The (01-12) surface of Ba3Y4O9 in R32 was studied in r2SCAN+rVV10, where its ionization energy equals 4.20 eV.